Calculated properties

Na₂CdSnS₄ in I-42m, (001)-oriented surface, 16.4 Å film
functional: HSE06@PBE
EA: 5.4 eV

Zr₄N₄Cl₃Br, nanosheet
functional: PBE
remark: doubtful
EA: 4.7 eV